r2SCAN predicts that Ca$_2$Sc$_2$O$_5$ (C2/m) has a theoretical band gap E$_g$ of 3.9 eV.
DD-RSH-CAM gives SiSSe (Pm) a theoretical band gap E$_g$ of 2.3 eV.
PBEsol gives BeSnZnSe3 (P3m1) a cell volume per atom of 24 Å3/atom.
r2SCAN predicts that Fr2CuCl5 (P4/mmm) has a spin polarization near E$_F$ of 61.56 % and a largest single-site spin moment (m$_{max}$) of 0.535 Bohr magnetons.
PBEsol gives La$_2$Pt$_8$P (Amm2) (uniaxial [100] strain of +1.6%) a cell volume per atom of 18 Å3/atom.
PET-OMat-S (machine-learned potential) gives Hf$_3$GaC (Cmcm) a compression modulus of 146 GPa.
r2SCAN predicts that SrZrSe$_3$ (Pnma) (uniaxial [001] strain of -0.5%) has a conduction-band effective mass of 0.54 m_0.
r2SCAN gives BaCa$_2$Cu$_2$In$_2$ (R$\bar{3}$m) an electronic density of states near the Fermi level (within about 0.2 eV) of 0.745 states/eV per atom.
HSE06+D3(BJ) predicts that SnS2 (P-6m2) has a theoretical smallest valence-to-conduction band gap at the same k-point of 1.428 eV and a median optical transition energy E$_{med}$ of 6.362 eV. Measurements on SnS2 (CdI2 type, P-3m1) find a smallest direct gap of 2.88 eV (single crystal, forbidden direct transitions, optical absorption).
LDA+U predicts that SrMnTeO$_6$ (P312) has a net magnetic moment μ of 0.3 μB/atom.
SevenNet-0 (machine-learned potential) predicts that InAl4N2P3 (R3m) has a cell volume per atom of 17 Å3/atom.
LDA predicts that Nb5Ir (Cmmm) has a theoretical band gap E$_g$ of 0.0 eV.
r2SCAN predicts that YIrFeB2 (I-4m2) has an enthalpy of formation of -0.5 eV per atom.
PBEsol+DMFT gives IrCo$_5$Ni (I4mm) a largest persistent d-electron local moment in the paramagnet of 0.921 Bohr magnetons, a largest unscreened (instantaneous) d-shell local moment of 1.656 Bohr magnetons and a quasiparticle mass renormalization of 2.182.
PBEsol+DMFT predicts that CrAl$_3$ (I4/mmm) has a largest persistent d-electron local moment in the paramagnet of 1.687 Bohr magnetons and a largest unscreened (instantaneous) d-shell local moment of 2.501 Bohr magnetons.
HSE06 gives In4Ga3P3As4 (R3m) (at 1.5 GPa) a unit-cell parameter a of 4.094 Å, a cell parameter along the c axis of 70.50 Å, a mass density of 5.165 g/cm³, an avg. NN distance r$_{NN}$ of 2.467 Å, a shortest bond length from As to its first coordination sphere of 2.433 Å and a longest As bond length in the first coordination shell of 2.625 Å.
PBEsol predicts that RuFeCo4 (Pmmm) (on the lattice of RuFeIr4) has an electronic density of states near the Fermi level (within about 0.2 eV) of 1.517 states/eV per atom, a spin polarization near E$_F$ of -44.28 %, a largest single-site spin moment (m$_{max}$) of 2.834 Bohr magnetons and an orbital magnetic moment of the most magnetic element of 0.081 Bohr magnetons.
PBEsol predicts that B$_7$N$_5$P$_2$ (I$\bar{4}$m2) has a conduction-band effective mass of 0.81 m_0.
PBEsol predicts that ScTe (P6$_3$/mmc) has an electronic density of states near the Fermi level (within about 0.2 eV) of 0.551 states/eV per atom.
r2SCAN predicts that ordered Al$_{2.5}$Ga$_{1.5}$N$_3$Sb (Cm) has an average N-site bond length (4 nearest neighbors) of 2.009 Å.
r2SCAN predicts that Sc$_3$Se$_2$S$_2$ (C2/m) (uniaxial [010] strain of -1%) has a cell volume per atom of 22 Å3/atom.
HSE06 predicts that Mg8SeTe7 (Pmm2) (+3% uniaxial strain along [010]) has a theoretical band gap E$_g$ of 3.0 eV.
r2SCAN gives Sr$_6$Ca$_6$SnSi$_5$ (P$\bar{6}$) (+1.5% (0001) biaxial strain, out-of-plane dimension fixed) an avg. NN distance r$_{NN}$ of 3.233 Å, a shortest bond length from Sn to its first coordination sphere of 3.231 Å and a longest Sn bond length in the first coordination shell of 3.524 Å.
r2SCAN gives Pd$_3$Se$_4$ (C2/m) (uniaxial [100] strain of -0.5%) a cell volume per atom of 20 Å3/atom.